Relaxed structures from a DFT study of a free-standing 1.03 nm thick (100) film of OsSi (Pm-3m); 7 atomic layers, both faces Si-terminated

They can include metastable forms, forms that only their symmetry keeps from distorting, and reference structures, such as a clean host or a free molecule. Many lattices were held, and may come from another functional.

A film (3 Os and 4 Si atoms), relaxed in PBEsol:
7
Lattice="2.9396 0 0 0 2.9396 0 0 0 23.8" pbc="T T F"
Si 1.47 1.47 7.485
Os 0 0 8.972
Si 1.47 1.47 10.408
Os 0 0 11.9
Si 1.47 1.47 13.392
Os 0 0 14.828
Si 1.47 1.47 16.315

A film (3 Os and 4 Si atoms), relaxed in r2SCAN:
7
Lattice="2.9396 0 0 0 2.9396 0 0 0 23.8" pbc="T T F"
Si 1.47 1.47 7.484
Os 0 0 8.97
Si 1.47 1.47 10.409
Os 0 0 11.9
Si 1.47 1.47 13.391
Os 0 0 14.83
Si 1.47 1.47 16.316

A film (3 Os and 4 Si atoms, net moment 1.3 μB), relaxed in r2SCAN:
7
Lattice="2.9396 0 0 0 2.9396 0 0 0 23.8" pbc="T T F"
Si 1.47 1.47 7.487
Os 0 0 8.955
Si 1.47 1.47 10.413
Os 0 0 11.9
Si 1.47 1.47 13.387
Os 0 0 14.845
Si 1.47 1.47 16.313
